Calculated properties

Q: What does DFT (PBEsol) give for ordered Ni3Ga0.5Al0.5 (P4/mmm, No. 123) (at 3 GPa)?
A: The spin polarisation near the Fermi level is -38.44 % and the largest spin moment on one atom is 0.243 μB.

Q: What does DFT (PBEsol) give for TiO2 (P6_3/mmc, No. 194)?
A: The density is 1.839 g/cm³, the mean distance to the nearest neighbour is 1.802 Å, the lattice constant a is 5.890 Å, the lattice constant c is 9.603 Å and the mean distance from the Ti site to its 4 nearest neighbours is 1.802 Å.
Experimentally, TiO2 (phase not stated) has a density of 4.23 g/cm³ (fully dense).